First-principles data

According to PBEsol, ZrAuGa (F-43m) has a bulk modulus of 131 GPa.
According to SevenNet-l3i5 (machine-learned potential), Fe3Co (P4/nmm) has a bulk modulus of 333 GPa.
According to r2SCAN, K4NiPdTe4 (C2/m, #12) has a bulk modulus of 25 GPa.
According to PET-OMat-S (machine-learned potential), CaPb4TeSe4 (I4/m, #87) has a bulk modulus of 44 GPa.
At the PBEsol level, Cd5S3SeTe (Imm2, #44) shows a bulk modulus of 55 GPa.
At the PBEsol level, MgPd5Zn2 (I4/mmm, #139) shows a bulk modulus of 157 GPa.
According to r2SCAN, Ag7Sn3 (C2/m, #12) has a bulk modulus of 82 GPa.
According to EAM (force field), ZrNi6Pt2 (Immm, #71) has a bulk modulus of 177 GPa.